{"compound": "clean Ru(0001)", "system": "reaction Ru(tmm)(CO)3 → Ru(tmm)(CO)2* + CO* (Ru(tmm)(CO)3 = tricarbonyl(trimethylenemethane)ruthenium) at a full inhibitor layer of HCOOH (bound by HCOOH → CHO2* + ½ H2; 7.6 per nm²), less one molecule per cell,, simulation cell cross-section 1.57 nm²", "method": "r²SCAN+rVV10", "remark": "not checked against measurements; the inhibitors move aside, over an unknown barrier", "reaction energy (from the separated reactants to the adsorbed products) [eV]": -0.49}
{"compound": "the reaction cyclo[C(CH2CH3)(O)CCHCHCHCH]* + O* → cyclo[C(CH2CH3)(O)CCCHCHCH]* + OH* on Mo(321)", "method": "RPBE//rev-vdW-DF2", "remark": "not checked against measurements", "reaction energy (each species adsorbed separately) [eV]": -0.11}